Computed values

With PET-OMat-S (machine-learned potential), we obtain for AlCo$_{7}$ (Fm$\bar{3}$m, cubic) (under biaxial strain of +0.75% in the (001) plane) a strain energy per atom of 0.683 meV atom⁻¹ and a mean biaxial stress (tension positive) of 1.244 GPa. Calculations on WMg$_{4}$Te$_{3}$O$_{16}$ (C2, monoclinic) (biaxially strained by -3% in the (001) plane, cell otherwise fixed) with r²SCAN (remark: doubtful: two programs disagree under PBEsol) yield a strain energy per atom of 23.61 meV atom⁻¹. With GGA-PBEsol, we obtain for Hg$_{4}$CdZnS$_{2}$Se$_{4}$ (Cm, monoclinic) (under biaxial strain of +3% in the (100) plane) a strain energy per atom of 10.80 meV atom⁻¹ and a mean biaxial stress (tension positive) of 2.251 GPa. Calculations on Zn$_{2}$PdY$_{3}$ (P4/mmm, tetragonal) (uniaxial strain ∥ [001]: -2.4%) with PET-OMat-S (machine-learned potential) yield a strain energy per atom of 2.931 meV atom⁻¹ and a uniaxial normal stress (compression negative) of -1.771 GPa. With GGA-PBEsol, we obtain for Ir$_{2}$ScHf (P4$_{2}$/mmc, tetragonal) (uniaxial strain ∥ [100]: +3.6%) a strain energy per atom of -6.152 meV atom⁻¹ and a uniaxial normal stress (compression negative) of 1.721 GPa. With PET-MAD-S 1.6 (machine-learned potential), we obtain for alpha-quartz germanium(IV) oxide (uniaxial strain ∥ [0001]: -2%) a strain energy per atom of 1.630 meV atom⁻¹ and a uniaxial normal stress (compression negative) of -1.925 GPa. Calculations on C$_{7}$H$_{3}$ClN$_{2}$O$_{2}$ (P$\bar{1}$, triclinic) (uniaxial strain ∥ [010]: -1.6%) with r2SCAN+D3(BJ) yield a strain energy per atom of 0.102 meV atom⁻¹ and a uniaxial normal stress (compression negative) of -0.121 GPa. Calculations on Sn3Ge12Si (R3m) (-0.8% biaxial strain in the (0001) plane) with SevenNet-l3i5 (machine-learned potential) yield a strain energy per atom of 0.936 meV atom⁻¹ and a mean biaxial stress (tension positive) of -0.736 GPa. With GGA-PBEsol, we obtain for BaSn2Te3 (P-3m1) (+2.4% uniaxial strain along [0001]) a strain energy per atom of 2.389 meV atom⁻¹ and a uniaxial normal stress (compression negative) of 0.967 GPa. With GFN1-xTB (tight binding), we obtain for Ti$_{4}$CN$_{3}$ (Cmmm, orthorhombic) (uniaxial strain ∥ [010]: +0.8%) a strain energy per atom of 0.547 meV atom⁻¹ and a uniaxial normal stress (compression negative) of 2.089 GPa. Calculations on ilmenite cadmium metastannate (uniaxial strain ∥ [1$\bar{1}$00]: -2.4%) with r2SCAN+D3(BJ)-ATM yield a strain energy per atom of 4.232 meV atom⁻¹ and a uniaxial normal stress (compression negative) of -4.309 GPa. With GGA-PBEsol, we obtain for Ir3Si (I4/mcm) (-2% biaxial strain in the (110) plane) a strain energy per atom of 20.88 meV atom⁻¹ and a mean biaxial stress (tension positive) of -12.19 GPa. Calculations on anatase titanium(IV) oxide (under biaxial strain of +2% in the (001) plane) with GFN1-xTB (tight binding) yield a strain energy per atom of 5.271 meV atom⁻¹ and a mean biaxial stress (tension positive) of 4.094 GPa. With SevenNet-0 (machine-learned potential), we obtain for Fe5Ge2 (Ibam) (-2% biaxial strain in the (001) plane) a strain energy per atom of 4.459 meV atom⁻¹ and a mean biaxial stress (tension positive) of -2.785 GPa. With SevenNet-l3i5 (machine-learned potential), we obtain for Zn$_{2}$Ni$_{2}$NbTi (P$\bar{3}$m1, trigonal) (biaxially strained by +1.5% in the (0001) plane, cell otherwise fixed) a strain energy per atom of 7.053 meV atom⁻¹ and a mean biaxial stress (tension positive) of 5.245 GPa. Calculations on orthorhombic Bi2Se3 (Pnma) (-1.5% biaxial strain in the (001) plane) with MACE-MPA-0 (machine-learned potential) yield a strain energy per atom of 2.003 meV atom⁻¹ and a mean biaxial stress (tension positive) of -0.725 GPa. Calculations on Hg5S3Se2 (Cm) (+1.6% uniaxial strain along [010]) with PET-OMAD-S (machine-learned potential) yield a strain energy per atom of 0.893 meV atom⁻¹ and a uniaxial normal stress (compression negative) of 0.670 GPa. With GGA-PBEsol, we obtain for CuLaSrS$_{3}$ (Cmcm, orthorhombic) (uniaxial strain ∥ [010]: -1.6%) a strain energy per atom of 0.983 meV atom⁻¹ and a uniaxial normal stress (compression negative) of -0.786 GPa. Calculations on hafnium(IV) oxide (Pbcn, orthorhombic) (uniaxial strain ∥ [001]: +1.5%) with GGA-PBEsol yield a strain energy per atom of 1.663 meV atom⁻¹ and a uniaxial normal stress (compression negative) of 3.193 GPa. Calculations on 2H-WS2 (P63/mmc) (+3.6% shear strain between [1-100] and [0001]) with r2SCAN+D3(BJ) yield a strain energy per atom of 1.184 meV atom⁻¹ and a tangential stress of 0.558 GPa. With rev-vdW-DF2, we obtain for PdTeI$_{2}$ (P2$_{1}$/m, monoclinic) ([100]–[010] shear strain: +2.25%) a strain energy per atom of 0.829 meV atom⁻¹ and a tangential stress of 0.386 GPa. Calculations on Fe$_{3}$NiO$_{6}$ (Cmmm, orthorhombic) (uniaxial strain ∥ [001]: -1.5%) with PET-OMat-S (machine-learned potential) yield a strain energy per atom of 1.657 meV atom⁻¹ and a uniaxial normal stress (compression negative) of -3.200 GPa. Calculations on PbGeSi (P$\bar{3}$m1, trigonal) (under biaxial strain of -1.2% in the (0001) plane) with PET-MAD-S 1.6 (machine-learned potential) yield a strain energy per atom of 2.471 meV atom⁻¹ and a mean biaxial stress (tension positive) of -1.259 GPa. Calculations on Cu$_{12}$AgNiGe$_{2}$ (Imm2, orthorhombic) (under biaxial strain of -3.6% in the (001) plane) with r²SCAN (remark: doubtful) yield a strain energy per atom of 24.72 meV atom⁻¹. With PET-OMat-S+D3(BJ) (machine-learned potential), we obtain for ordered In$_{0.875}$Ga$_{0.125}$Se$_{0.5}$S$_{0.5}$ (P3m1, trigonal) (+1.5% [0001] uniaxial strain, lateral dimensions fixed) a strain energy per atom of 0.691 meV atom⁻¹ and a uniaxial normal stress (compression negative) of 0.515 GPa. Calculations on Cd4OS3 (Pmn21) (+3% uniaxial strain along [100], other dimensions held) with HSE (remark: doubtful: two programs disagree under PBEsol) yield a strain energy per atom of 6.100 meV atom⁻¹. Calculations on CuLaBaS$_{2}$Se (Cmcm, orthorhombic) (under biaxial strain of +1.5% in the (100) plane) with SevenNet-l3i5 (machine-learned potential) yield a strain energy per atom of 2.937 meV atom⁻¹ and a mean biaxial stress (tension positive) of 1.136 GPa. With GGA-PBEsol, we obtain for delafossite CuYO$_{2}$ (R$\bar{3}$m, rhombohedral) (biaxially strained by +2.4% in the (10$\bar{1}$0) plane, cell otherwise fixed) a strain energy per atom of 15.79 meV atom⁻¹ and a mean biaxial stress (tension positive) of 7.202 GPa. Calculations on HgCu$_{2}$GeSe$_{2}$Te$_{2}$ (Amm2, orthorhombic) (uniaxial strain ∥ [100]: +2.4%) with PET-OMAD-S+D3(BJ) (machine-learned potential) yield a strain energy per atom of 2.255 meV atom⁻¹ and a uniaxial normal stress (compression negative) of 1.245 GPa. With SCAN+rVV10, we obtain for ordered Ga$_{0.5}$Al$_{0.5}$Se (I4/mcm, tetragonal) (biaxially strained by +1.5% in the (001) plane, cell otherwise fixed) a strain energy per atom of 1.870 meV atom⁻¹ and a mean biaxial stress (tension positive) of 1.014 GPa. With PET-OMat-S+D3(BJ) (machine-learned potential), we obtain for Ga$_{3}$NAs$_{2}$ (I$\bar{4}$m2, tetragonal) (under biaxial strain of +0.8% in the (001) plane) a strain energy per atom of 1.101 meV atom⁻¹ and a mean biaxial stress (tension positive) of 1.183 GPa. With PET-MAD-S 1.6 (machine-learned potential), we obtain for AlSiO$_{3}$ (P$\bar{3}$1m, trigonal) (under biaxial strain of +0.5% in the (0001) plane) a strain energy per atom of 0.715 meV atom⁻¹ and a mean biaxial stress (tension positive) of 2.123 GPa.